Sr5Sb2OS (P4/mmm) / r2SCAN + spin-orbit coupling / r2SCAN gap with the coupling: 1.15 eV
Hg(ClO4)2·6H2O (P-3m1) / r2SCAN + spin-orbit coupling / r2SCAN gap with the coupling: 4.18 eV
orthorhombic perovskite ZnGeO3 / r2SCAN + spin-orbit coupling / r2SCAN gap with the coupling: 2.76 eV
CdB12H12 (Cc) / r2SCAN + spin-orbit coupling / r2SCAN gap with the coupling: 3.80 eV
Rb3Li2PbCl9 (P-3m1) / r2SCAN + spin-orbit coupling / r2SCAN gap with the coupling: 0.75 eV
C5H6AgN3O3 (P1) / r2SCAN + spin-orbit coupling / r2SCAN gap with the coupling: 2.66 eV
KNO2 (P2_1/c) / r2SCAN + spin-orbit coupling / r2SCAN gap with the coupling: 2.95 eV
Li(NH3)BH4 (Pnma) / r2SCAN + spin-orbit coupling / r2SCAN gap with the coupling: 6.39 eV
CdPtCl6 (P-31c) / r2SCAN + spin-orbit coupling / r2SCAN gap with the coupling: 2.31 eV
NaCa2LaS4 (P2/m) / r2SCAN + spin-orbit coupling / r2SCAN gap with the coupling: 2.03 eV
C4H4N2 (Pna2_1) / r2SCAN + spin-orbit coupling / r2SCAN gap with the coupling: 3.54 eV
RbZnIn2Br5 (I4/mcm) / r2SCAN + spin-orbit coupling / r2SCAN gap with the coupling: 2.27 eV